Calculations on a Zn atom (bonded to 3 O at 1.89 to 1.96 Å) in low-density amorphous InGaZnO₄ (4.75 g/cm³) (non-defective cell, melt-quench realization 2) with HSE06 on r2SCAN geometries (remark: such values missed their lab check; a learned potential made the glass) yield a ⁶⁷Zn quadrupole coupling constant (C_Q) of 50.7 MHz.